{"compound": "ordered Cd0.75Hg0.25Te", "space_group": "P-43m", "method": "DFT-PBEsol", "hole conductivity effective mass (directional harmonic mean) [mₑ]": 0.074, "ω_max(Γ) of the simulation cell [1/cm]": 148.7, "energy of mixing ΔE_mix (reference states: CdTe and HgTe, both in space group F-43m) [meV/atom]": 2.745}
{"compound": "Cd2HgZn2SeS4", "space_group": "Cm", "method": "DFT-PBE", "hole conductivity effective mass (directional harmonic mean) [mₑ]": 0.226, "energy of mixing ΔE_mix (reference states: Cd2HgZn2S5 and Cd2HgZn2Se5, both in space group Cm) [meV/atom]": 5.184}